Simulation summary

- reaction Rh(cyclo[CCHCHCHCH])* → Rh* + cyclo[CCHCHCHCH]* on Si-terminated MnP-type RhSi(011) (axes b < a < c): optB88-vdW//rev-vdW-DF2 (remark: this method puts whole depositions too far uphill) energy change of the surface reaction, each species adsorbed on its own 1.08 eV
- dissociation of adsorbed SiHF into adsorbed SiF and an adsorbed H atom on Ni-terminated δ-Ni2Si(100) (axes b < a < c): optB88-vdW//rev-vdW-DF2 (remark: not checked against measurements) energy change of the surface reaction, each species adsorbed on its own 0.14 eV
- CH4(a) → CH3(a) + H(a) on the Mo(321) facet: RPBE//rev-vdW-DF2 (remark: not checked against measurements) energy change of the surface reaction, each species adsorbed on its own -0.77 eV
- otherwise clean Si(001)-(2×1) with rebonded SB step edges, reaction H* + H* → H2(g) (recombinative desorption) at the two atoms of the upper terrace's last dimer (Si-H and Ge-H), surface cell area 4.73 nm²: rev-vdW-DF2//r2SCAN+rVV10 (remark: not checked against measurements; other bonds change too; the steps were kept buckled, though a level form with spins is lower in some methods) energy of reaction to the separated products 1.25 eV
- clean Si(001)-(2×1) with a top layer of Sb, reaction In (adatom) + Sb (top layer) → In (top layer) + Sb (adatom) (an adatom's exchange into the top layer), surface cell area 2.36 nm²: RPBE//r2SCAN+rVV10 (remark: not checked against measurements; its electronic state is in doubt) energy change of the reaction 1.19 eV, reaction energy to the product at the most stable site found 0.75 eV
- elementary step SiH2CH3* → CH3* + SiH2* on Si-terminated PtSi(011) (b < a < c setting): optB88-vdW//rev-vdW-DF2 (remark: not checked against measurements) energy change of the surface reaction, each species adsorbed on its own -0.26 eV
- Ti(HI)(NH)(a) → Ti(NH)(a) + HI(a), TiN(100), N/Ti termination: r2SCAN+rVV10//rev-vdW-DF2 (remark: this method puts whole depositions too far uphill) energy change of the surface reaction, each species adsorbed on its own 0.58 eV
- amorphous SiO2 with 4.1 OH per nm², reaction O-[C6H15Si]* + Hf(NMe2)4 → O-Hf(NMe2)3* + [C6H15Si]NMe2 (Hf(NMe2)4 = tetrakis(dimethylamido)hafnium) at a full inhibitor layer of butyl(dimethylamino)dimethylsilane (bound by SiMe2(nBu)(NMe2) + H* → SiC6H15* + C2H7N; 2.1 per nm²), 1.45 nm² cell: HSE06-D3(BJ)//r2SCAN+rVV10 (remark: not checked against measurements; one patch of a glass that a learned potential made; the slab has a lower form) ΔE_rxn (separated reactants → adsorbed products) 0.69 eV